Calculated properties

According to DFT-PBEsol, MgPt$_{6}$Zn (Fm-3m) has a formation energy of -0.44 eV/atom.